Crystal & Case & Theory & Remark & Result \\
\hline
substrate-free HfO$_{2}$ film 12 cation layers thick, cut parallel to the (011) plane of the antipolar Pbca crystal & hkl relative to a 10.0 Å × 5.2 Å × 5.0 Å cell, unpassivated & r2SCAN+rVV10 & not checked against measurements & d_1,2 (cation layers numbered from the surface, mean of both surfaces) 1.615 Å; d_2,3 (cation layers numbered from the surface, mean of both surfaces) 1.882 Å; d_3,4 (cation layers numbered from the surface, mean of both surfaces) 1.812 Å; d_4,5 (cation layers numbered from the surface, mean of both surfaces) 1.815 Å; d_5,6 (cation layers numbered from the surface, mean of both surfaces) 1.807 Å; d_6,7 (cation layers numbered from the surface, mean of both surfaces) 1.816 Å \\
T-phase (P42/nmc) ZrO$_{2}$ (112) film with 8 layers of metal ions and vacuum on both sides & indexing cell: 3.6 × 3.6 × 5.2 Å, adsorbate: O (as peroxide), coverage per face: 3 O per 37 Å² cell & r2SCAN+rVV10 & not checked against measurements & d_1,2 (cation layers numbered from the surface, mean of both surfaces) 1.766 Å; d_2,3 (cation layers numbered from the surface, mean of both surfaces) 1.823 Å; d_3,4 (cation layers numbered from the surface, mean of both surfaces) 1.877 Å; d_4,5 (cation layers numbered from the surface, mean of both surfaces) 1.755 Å \\